Computed values

crystal & system & method & remark & harmonic wavenumber [cm-1] \\
\hline
α-cristobalite SiO2(101) with 4.9 single silanols per nm² & gain peak (mostly the symmetric C-H stretch of CH3 bonded to In) in the infrared difference spectrum (after less before, reacting groups only, field normal to the surface, 20 cm-1 line width) of the step O-H* + InMe3 → O-InMe2* + CH4, 1.6 nm² cell & r2SCAN+rVV10 & such values missed their lab check in r2SCAN+rVV10; the product may have lower forms & 3032 \\